First-principles data

At the HSE06+D3(BJ) level, an O dangling bond (backed by two Hf) near the interface of amorphous HfO$_{2}$ on monolayer WS$_{2}$ (1.2 Å from interface 2 on the amorphous HfO$_{2}$ side) (remark: one site in one model; the defect moves or rebonds away from this site; this method missed its lab check) shows a trap level E$_{t}$(+1/-1) measured from E$_{V}$ of the WS$_{2}$ monolayer of 0.16 eV.